DFT results

HSE06@PBE predicts that the (001) surface of tetragonal gamma-LiAlO2 (t_film = 7.9 Å) has an electron affinity of 2.23 eV.